## gas-phase reaction Ni(dmap)2 + CH3 → Ni(CH3N(CH3)CH2C(CH3)O)(dmap) + CH4, dmap: 1-dimethylamino-2-propoxide
ωB97M-V//ωB97X-D3(BJ) results
Eckart tunneling factor at the highest transition state (100 °C): 2.1
Eckart tunneling factor at the highest transition state (200 °C): 1.6
Eckart tunneling factor at the highest transition state (300 °C): 1.4
Eckart tunneling factor at the highest transition state (400 °C): 1.3

## the gas-phase ligand exchange SiHCl3 + SiF4 → SiHCl2F + SiClF3
ωB97M-V//ωB97X-D3(BJ) results
Eckart tunneling factor at the highest transition state (100 °C): 1
Eckart tunneling factor at the highest transition state (200 °C): 1
Eckart tunneling factor at the highest transition state (300 °C): 1
Eckart tunneling factor at the highest transition state (400 °C): 1